Computed values

isolated neutral Ta–Hg diatomic system, lowest electronic state found, head-on collision, vs. center-of-mass energy by scalar-relativistic r²SCAN (remark: not checked against measurements; lacks spin-orbit coupling, which matters here) -> distance of closest approach (at 1 eV) 2.256 Å, distance of closest approach (at 3 eV) 2.072 Å, distance of closest approach (at 10 eV) 1.813 Å, distance of closest approach (at 30 eV) 1.549 Å, distance of closest approach (at 100 eV) 1.259 Å